Calculations on Zr2V3Mo2 in R-3m with r²SCAN yield a calculated E_g of 0.00 eV.
Calculations on NaAlSiO4 in I-4, no. 82 with DSH yield a calculated E_g of 9.47 eV.
Calculations on SnIn2GeP4 in Fmm2 with LDA yield a calculated E_g of 0.00 eV.
With MS-B86bl, we obtain for FePtPd2 in P3m1, no. 156 (all spins aligned parallel) a calculated E_g of 0.00 eV.
With DD-r2SCANH, we obtain for C3H6N6O5 in P2_1/c, no. 14 a calculated E_g of 4.93 eV.
Calculations on Cs2BaSn2Te4 in C2/m with HSE06 yield a calculated E_g of 1.07 eV.
Calculations on HfZrTi2Ni2Ru2 in P-4m2, no. 115 with HSE06 yield a calculated E_g of 0.00 eV.
Calculations on HfCr2N in Cm, no. 8 with LDA yield a calculated E_g of 0.00 eV.
With HSE06+D3(BJ), we obtain for NbSnS2Se2 in P-3m1, no. 164 (under biaxial strain of +0.5% in the (0001) plane) a calculated E_g of 0.00 eV.
With HSE06, we obtain for K2LiScBr6 in I4/m, no. 87 (+1.5% equibiaxial strain in (001), other strain components zero) a calculated E_g of 4.55 eV.
Calculations on Sn6NO in R-3, no. 148 with PBEsol yield a calculated E_g of 0.00 eV.
Calculations on CoSnF6 in R-3 with PBEsol+DMFT yield a calculated E_g of 3.67 eV.
With PBEsol, we obtain for Mg3MoN4 in C2/m a calculated E_g of 1.55 eV.
Calculations on Ni2Pd2SbAs in P4mm, no. 99 with HISS yield a calculated E_g of 0.00 eV.
Calculations on KVCl6 in F-43m, no. 216 (uniaxial strain ∥ [111]: +2%) with HSE06 yield a calculated E_g of 2.00 eV.
With DSH, we obtain for CO2 in P4_2/mnm, no. 136 (under 2 GPa) a calculated E_g of 11.77 eV.